RPBE gives NiSi (MnP prototype), (011) twin boundary, B interstitial (one solute atom per 0.66 nm²) (remark: not checked against measurements) a solute-induced change in the work of separation per solute atom in the Rice-Wang model, lowest-energy site on either fracture surface (negative = embrittling) of -1.00 eV. r2SCAN+rVV10 gives one H2 molecule in a-Hf2Si2O5N2 (at one cell's lowest site, centred 2.54 Å from the nearest atom of the undisturbed glass, closest contact H to N 2.41 Å, at rest) (remark: a learned potential made the glass) a QTAIM charge of the molecule of 0.00 e, a bond length of the molecule of 0.757 Å, a largest shift in position of a host atom of 0.14 Å and a strain energy of the glass network of 0.05 eV. r2SCAN+rVV10//rev-vdW-DF2 predicts that the reaction Rh(cod)(Cp)* → Rh(Cp)* + cod* on Rh(211) precovered with 7.9 O per nm² (1.78 nm² cell, cod: 1,5-cyclooctadiene) (remark: the same calculation in rev-vdW-DF2 missed its lab check on clean surfaces' barriers; DFT didn't follow the whole path; the slab's lower magnetic state isn't used; the clean surface's value is doubtful; it binds differently on the clean surface) has a change in transition-state energy from the clean surface, with both energies relative to the gas of 3.02 eV. HSE06 predicts that an O atom (bonded to 2 Si at 1.63 Å and 1 Hf at 2.79 Å; 4.2 Å from the defect's centre; 1.7 Å into the amorphous SiO2 from the interface) at an O vacancy (charge +2; 0.6 Å into the amorphous SiO2 from the interface) in a stack of monoclinic HfO2(001) film on an amorphous SiO2 substrate (remark: one small model of the interface) has an oxygen partial atomic charge (IAO scheme, ground state) of -0.91 e. rev-vdW-DF2 gives PH3 adsorbed on bare Ru(10-10) (coverage 1.09 per nm², intact) (remark: at best metastable, as a reacted form is lower in r2SCAN+rVV10) a length of the shortest adsorbate-to-surface P-Ru bond of 2.29 Å. CCSD(T)//ωB97X-D3(BJ) gives the gas-phase protolysis Ru(NH2)Cl3 + NH3 → Ru(NH2)2Cl2 + HCl (remark: the same calculation in ωB97M-V missed its lab check on transition metals' reaction enthalpies) an enthalpy of reaction at 298 K of 5.1 kJ mol⁻¹. rev-vdW-DF2 gives the band of the symmetric C-H stretch of CH3 bonded to C (one mode per cell) at the reacting site after the step Hf-O-H* + ZnEt2 → Hf-O-ZnEt* + C2H6 (earlier: HfCl4 binds at O-H and loses Cl as HCl, then H2O replaces the grafted group's Cl with OH, releasing HCl (three times)) on α-cristobalite SiO2(101) with 4.9 single silanols per nm² (1.6 nm² cell) (remark: not checked against measurements; the product may have lower forms) an IR intensity per cell with the field normal to the surface of 3.0 km/mol. binary-encounter-Bethe (BEB) theory on G0W0 levels//ωB97X-D3(BJ) predicts that gaseous Ni(OAc) (name: (acetato)nickel) (remark: not checked against measurements) has a Maxwellian EII rate coefficient at kT_e = 2 eV of 3.9e-16 m³/s, a Maxwellian EII rate coefficient at kT_e = 3 eV of 2.8e-15 m³/s, a Maxwellian EII rate coefficient at kT_e = 5 eV of 1.6e-14 m³/s and a Maxwellian EII rate coefficient at kT_e = 10 eV of 8.2e-14 m³/s. r2SCAN on HSE06 geometries predicts that Ni on Si's site in Si2N2O (Cmc21) (charge +1, spin 5/2, about C1 symmetry, nucleus: Si with 1 O at 1.61 Å and 3 N at 1.71 to 1.76 Å, 3.12 Å from the atom with the most spin) (remark: the isotropic part lacks core polarization) has a ²⁹Si isotropic hyperfine coupling constant of 4.02 MHz and a ²⁹Si anisotropic HFCC A_aniso (A∥ = A_iso + 2A_aniso) of -0.35 MHz. r2SCAN+rVV10 predicts that initially bare tetragonal SrTiO3(001), TiO2-ended, after replacing 9.9 O per nm² by S (1.21 nm² cell) (remark: a rebuilt layer, which a real surface needn't reach; from a provisional projection) has a mean ICOHP in the starting surface of the titanium–oxygen back bonds that remain intact, surface Ti subsequently bonded to 1 added S of -4.53 eV and an ICOHP_avg,after of retained Ti–O back bonds for surface Ti coordinated by 1 added S of -4.58 eV. r²SCAN predicts that Te on Si's site at the perfect 60° dislocation in Si (Fd-3m) (Burgers vector 1/2⟨110⟩, line along ⟨110⟩, glide plane (111), core structure: glide set, with a 5/7 ring and its core atoms paired along the line, one defect per 15.4 Å of line) has a shortest bond length of Te at the dislocation core in the +1 charge state of 2.62 Å, a Löwdin Q(Te), core site, charge state +1 of 0.27 e, a m_Hirshfeld(Te) at the dislocation core, q = +1 of 0.06 Bohr magnetons, a distance of the lowest-energy site from the dislocation core centre, charge state +1 of 3.7 Å and a ΔV/V (Voronoi) of its most favorable site in the clean core (q = +1) of 13.2 %. LDA on r2SCAN+rVV10 geometries predicts that a free-standing ZrO2 slab (parent phase: monoclinic P21/c, orientation: (001), cation layers: 6) (2×1 cell, bare, doped with 2 Ga for Zr and 1 O vacancy per 54 Å² cell, dopants in the second cation layer) (remark: the same calculation in r2SCAN+rVV10 missed its lab check; the doped film is only metastable; the doped film is only metastable with the dopants in the middle) has a Ga dopant segregation energy referenced to the mid-film position, negative for favorable segregation of -0.229 eV per Ga. r²SCAN gives an In atom (bonded to 5 O; 2.69 Å from the defect) at interstitial H (charge -1; as a hydroxyl; nearest metals In at 2.6 Å, In at 2.6 Å, In at 2.7 Å, Zn at 2.9 Å and In at 2.9 Å) in amorphous indium zinc oxide with an atomic In:Zn ratio of 5:1 (remark: not checked against measurements; a learned potential made the glass; it may ionize in a larger cell; metals trap two of the electrons, and in HSE06 such forms are almost never as stable as charge +1; includes a lasting rearrangement of the glass; without the cell's charged background, about 0.2 eV higher per unit of positive charge; with the core hole its sign may differ) an initial-state contribution to the In 1s binding energy shift from the average over In atoms in the defect-free film of 0.37 eV and an initial-state In 1s core-level binding energy shift relative to the same atom in the defect-free structure of -0.12 eV. HSE06 predicts that near-interface N_C in SiO2/4H-SiC (polar faces) (3.9 Å into the 4H-SiC from interface 1, the Si face, (0001), of 4H-SiC against SiO2, at a site bonded to 4 Si) (remark: one site in one model; a metastable level; a charge may be bound only by the small cell; this method missed its lab check) has an ε(0/-1) − E_VBM, 4H-SiC of 3.08 eV, a 0/-1 charge-transition level with respect to the 4H-SiC CBM, positive below it of 0.05 eV, an ε(0/-1) − E_VBM, a-SiO2 of 5.21 eV and an energy from the 0/-1 transition level up to the amorphous SiO2 CBM of 2.27 eV. PBEsol on HSE06 geometries gives Si on Ga's site next to a vacancy of Ga in zinc-blende GaAs (F-43m) (charge 0, spin 1, about C1 symmetry, nucleus: Ga with 4 As at 2.45 to 2.52 Å, 5.95 Å from the atom with the most spin) (remark: the ground state is unsure; the isotropic part lacks core polarization) an isotropic hyperfine parameter a(⁶⁹Ga) of 27.1 MHz and an axial hyperfine coupling constant b of ⁶⁹Ga (with A∥ = a + 2b) of 2.73 MHz. DD-RSH-CAM gives a nickel dopant on a magnesium site (Ni_Mg) in ordered Mg0.75Cd0.25Te (P-43m, no. 215) (an ordered alloy) (remark: this method missed its lab check) a most positive thermodynamically stable charge state of 0.00 e and a lowest value of q among the stable charge states of -1 e. r²SCAN predicts that an O atom (bonded to 2 Ga and 1 Zn; 3.48 Å from the defect) at an O vacancy holding two H (charge +2; as one H on metal and a hydroxyl; the missing O was bonded to 2 Ga and 1 Zn; nearest metals Zn at 1.7 Å, Ga at 1.8 Å, Ga at 3.1 Å, Ga at 3.3 Å and Ga at 3.3 Å) in amorphous gallium zinc oxide with an atomic Ga:Zn ratio of 2:1 (remark: such values missed their lab check; a learned potential made the glass; includes a lasting rearrangement of the glass) has a ¹⁷O QCC (C_Q) of 5.11 MHz and a quadrupolar asymmetry of 0.31. ωB97M-V/SMD//B3LYP-D4 predicts that the aqueous oxidation of the Ge-Ge bond of Ge(OH)2-Ge on an edge of a ten-atom cage cut from germanium and capped with H, as on a (100) face (a cluster model of germanium) by peracetic acid (3 further explicit waters, etchant at 1 mol/L, multistep oxidation) (remark: this method missed its lab check; probably too high, as this functional overestimates saddles with a long O-O bond) has an electronic energy of the third transition state relative to the separated reactants (2 Ge-O bonds form, Ge-Ge breaks and O-O breaks) of 29.1 kJ/mol. r²SCAN predicts that C on As's site at the As core of the 30° Shockley partial in AlAs (F-43m) (Burgers vector 1/6⟨112⟩, line along ⟨110⟩, glide plane (111), core structure: glide set, with its core atoms paired along the line, one defect per 16.1 Å of line) has a shortest bond length of C at the dislocation core in the -1 charge state of 1.98 Å, a Löwdin Q(C), core site, charge state -1 of -1.08 e, a distance of the lowest-energy site from the dislocation core centre, charge state -1 of 4.3 Å and a ΔV/V (Voronoi) of its most favorable site in the clean core (q = -1) of -5.0 %. HSE06 on r2SCAN+rVV10 geometries predicts that lutetium-doped HfO2, antipolar orthorhombic phase (Pbca), 6.25% of cation sites doped, 1.56% of oxygen sites vacant as compensation (clamped to the polar phase's (001) plane at 0% biaxial strain, in its own lowest orientation, one quasi-random Hf30Lu2O63 cell) (remark: not checked against measurements) has an energy referenced to the polar Pca21 film of -10.0 meV per formula unit. r2SCAN-D4//ωB97X-D3(BJ) predicts that the gas-phase reaction SiHCl3 + HBr → SiBrCl3 + H2 (remark: the same calculation in ωB97M-V missed its lab check on activation energies) has a 298 K activation enthalpy for the singlet channel measured from the separated-reactant asymptote of 153.2 kJ mol⁻¹. HSE06 predicts that Be on Zr's site in ZrO2 (P42/nmc) (remark: the host's gap may be too narrow) has a (+3/+2) triple donor level above the valence band of 1.44 eV, a (+3/+2) triple donor level below the conduction band of 4.27 eV, a (+2/−2) transition level above the valence band of 1.73 eV and a (+2/−2) transition level below the conduction band of 3.98 eV. GGA-PBEsol gives adsorbed Si* on the (111) facet of Cu (Fm-3m, no. 225) (unreconstructed, with the A step (close-packed, with a square microfacet), on the vicinal (557) surface with terraces 12.4 Å wide, one Si per 7.6 Å of step, with Si at the step, bonded to 1 Cu of the step's foot, 1 Cu of the step's edge and 2 Cu of the terrace) (remark: not checked against measurements; on a coarse k-mesh; may be a saddle) an energy relative to the most stable step site of 0.48 eV. DD-PBE0 on HSE06 geometries gives the tin-beryllium pair (Sn_C–Be_C) in cubic diamond (C) (charge +1, spin 1/2, about Cs symmetry, nucleus: C with 4 C at 1.53 to 1.55 Å, 2.36 Å from the atom with the most spin, mean of 2 alike) an isotropic ¹³C hyperfine coupling constant of 8.28 MHz, a dipolar part of the ¹³C hyperfine interaction, (A∥ − A_iso)/2 of 2.65 MHz and an atomic spin population (Voronoi partitioning) of 0.018 electrons.